First-principles data

With HSE06, we obtain for tetragonal Ba5Bi2OTe in P4/mmm a calculated band gap of 0.98 eV.
Calculations on trigonal Ba3Sc2ZrO9 in P-3m1 ((11-20) plane strained biaxially by +4.5%, remaining dimensions unchanged) with HSE06 yield a density of states within about 0.4 eV of the Fermi level of 0.607 states/eV per atom, an energy relative to the unstrained cell of 52.12 meV/atom and a mean in-plane stress, positive in tension of 11.31 GPa.
Calculations on Sb4BNAs4 in I-4 with MACE-MPA-0 (machine-learned potential) yield a volume of 24.0 Å³/atom.
Calculations on tetragonal Ca3LaFe4C4 in I4mm (biaxially strained by -1% in the (100) plane) with r²SCAN yield a density of states within about 0.4 eV of the Fermi level of 0.727 states/eV per atom, an energy relative to the unstrained cell of 1.988 meV/atom and a mean in-plane stress, positive in tension of -1.879 GPa.
With r2SCAN+rVV10, we obtain for rhombohedral SnBiSe3 in R-3 (remark: doubtful: it includes the strain energy of another functional's geometry) a formation energy of -0.37 eV/atom.
Calculations on Ta5Pt in Cmmm with r²SCAN yield a density of states within about 0.4 eV of the Fermi level of 0.772 states/eV per atom and a highest zone-centre vibration of the computed cell of 185.8 cm⁻¹.
Calculations on cubic V in Pm-3n with r²SCAN yield a lattice constant a of 4.763 Å, a density of 6.263 g/cm³ and a mean distance to the nearest neighbour of 2.452 Å. As measured, V (bcc, Im-3m) has a density of 5.96 g/cm³ (298 K).
With PBEsol, we obtain for rhombohedral Rb3LaBr6 in R-3 a lowest optical phonon at the zone centre (negative if imaginary) of 37.06 cm⁻¹, a mean electronic relative permittivity of 2.708, a long-wavelength refractive index (mean over directions) of 1.645 and a birefringence (extraordinary less ordinary index) of 0.027.
With PET-OMAD-S (machine-learned potential), we obtain for monoclinic Mg2SnS3O in Cm (remark: without LO-TO splitting) a highest zone-center phonon of 553 cm-1.
With rVV10, we obtain for trigonal Mo4S3SeTe4 in P3m1 (biaxially strained by -1.6% in the (0001) plane) a volume of 22.0 Å³/atom.
Calculations on D019 Fe3Ga (+0.8% [0001] uniaxial strain) with HSE06 (remark: doubtful) yield a lowest optical phonon at the zone centre (negative if imaginary) of 83.35 cm⁻¹.
With OFR2, we obtain for cubic Ca2AgGa in Fm-3m a formation energy of -0.34 eV/atom.